formula  space group  theory  mean distance from the Ni site to its 6 nearest neighbours [Å]
monoclinic NiPS$_3$ (nickel thiophosphate)  C2/m  rev-vdW-DF2  2.418